Computed values

According to TASK, H_i point defect near the interface of a-La2O3 on a-HfO2 (5.3 Å from interface 2 in a-La2O3, coordinated by 1 La and 1 O in the +1 charge state and by 3 La in the -1 charge state) (remark: one site in one model; shallow levels aren't counted; includes a wider rearrangement of the stack) has a stable defect charge at EF − EV = 0, with EV that of a-La2O3 of 1 e and a defect charge state with the Fermi level at the conduction band edge of amorphous La2O3 of -1 e.